According to r2SCAN with HSE06 band edges, Fe_{i} in C-type scandium(III) oxide (in the growth limit that most favours this defect) (remark: further charges may be stable) has a ΔHf (EF = E_VBM + Eg/2) of 2.87 eV.
According to r2SCAN with HSE06 band edges, Cl vacancy in ErBi2O4Cl (P4/mmm) (in the growth that favours it most) has a ΔHf (EF = E_VBM + Eg/2) of -0.68 eV.
At the r2SCAN+rVV10 with HSE06 band edges level, F_{Se} in rock-salt barium selenide (Fm-3m, #225) (in the growth limit that most favours this defect) shows a ΔHf (EF = E_VBM + Eg/2) of -0.34 eV.
At the r2SCAN with HSE06 band edges level, Vac_{N} in orthorhombic Zr3O3N2 (Cmcm, #63) (in the growth limit that most favours this defect) shows a ΔHf (EF = E_VBM + Eg/2) of 1.74 eV.
At the r2SCAN with HSE06 band edges level, Te on Zn's site in ZnBe3Te4 (P-43m) (in the growth that favours it most) shows a ΔHf (EF = E_VBM + Eg/2) of 2.79 eV.
According to r2SCAN with HSE06 band edges, Ge_{B} in tetragonal Ca2SiB2O7 (P-421m, #113) (in the growth limit that most favours this defect) has a ΔHf (EF = E_VBM + Eg/2) of 2.08 eV.
According to r2SCAN with HSE06 band edges, O on S's site in Zn3P2S8 (P-4n2) (site 8i at 0.03 0.24 0.37, in the growth that favours it most) (remark: further charges may be stable) has a ΔHf (EF = E_VBM + Eg/2) of 0.39 eV.
At the r2SCAN+rVV10 with HSE06 band edges level, Hg vacancy in HgCd3Se4 (P-43m) (in the growth that favours it most) shows a ΔHf (EF = E_VBM + Eg/2) of 1.85 eV.
According to r2SCAN with HSE06 band edges, Sb on U's site in UO3 (Pm-3m) (in equilibrium with the phases into which the crystal would decompose) (remark: The perfect crystal gains by a distortion that a defect or a carrier set off in another calculation, so it is probably unstable at 0 K, and these numbers are for the undistorted form) has a ΔHf (EF = E_VBM + Eg/2) of 1.24 eV.
At the r2SCAN with HSE06 band edges level, Se vacancy in Cu6Zn3Sn3Se4S8 (Cm) (site 2a at 0.55 0 0.08, in the growth that favours it most) (remark: further charges may be stable) shows a ΔHf (EF = E_VBM + Eg/2) of 1.10 eV.
At the r2SCAN with HSE06 band edges level, Pr on Y's site in KBaYSi2O7 (P21/c) (in the growth that favours it most) shows a ΔHf (EF = E_VBM + Eg/2) of 0.18 eV.
At the r2SCAN with HSE06 band edges level, H_{i} in scheelite-type scandium vanadate (in the growth limit that most favours this defect) shows a ΔHf (EF = E_VBM + Eg/2) of 0.25 eV.